Computed values

When Cs2CuAl3F12 (space group R-3m) is calculated with r²SCAN shifted to the HSE06 gap, the onset of direct absorption at 1 per μm is 5.82 eV, the calculated onset above band gap is 2.02 eV, the onset of direct absorption at 10 per μm is 10.18 eV, the direct absorption at 589 nm is 0.00 per μm and the efficiency of an ideal solar cell 0.5 μm thick by direct absorption is 0.0 %. We ran r²SCAN shifted to the HSE06 gap on monoclinic As2 Li1 Nb1 O6 (space group C2, monoclinic) and found that its onset of direct absorption at 1 per μm is 4.61 eV, its calculated onset above band gap is 0.10 eV, its onset of direct absorption at 10 per μm is 4.67 eV, its direct absorption at 589 nm is 0.00 per μm and its efficiency of an ideal solar cell 0.5 μm thick by direct absorption is 0.0 %. When LiCe2CuO2Se2 (space group P-4m2) is calculated with r²SCAN shifted to the HSE06 gap, the onset of direct absorption at 1 per μm is 3.19 eV, the calculated onset above band gap is 0.20 eV, the onset of direct absorption at 10 per μm is 4.40 eV, the direct absorption at 589 nm is 0.00 per μm and the efficiency of an ideal solar cell 0.5 μm thick by direct absorption is 2.3 %. We ran r²SCAN+U shifted to the HSE06 gap on MgCoF6 (space group R-3) and found that its onset of direct absorption at 1 per μm is 3.75 eV, its calculated onset above band gap is 0.07 eV, its onset of direct absorption at 10 per μm is 4.18 eV, its direct absorption at 589 nm is 0.00 per μm and its efficiency of an ideal solar cell 0.5 μm thick by direct absorption is 0.4 %.